With r²SCAN, we obtain for Mo-for-Co substitution at the Σ5 (310)[001] STGB of fluorite CoSi2 (substituting for Co 1.4 Å from the boundary plane, one solute atom per 0.89 nm²) (remark: not checked against measurements; a lower, rearranged form isn't counted) a segregation energy from its most stable form, off the lattice sites beside an empty Co site, in bulk CoSi2 (negative if bound) of -1.24 eV.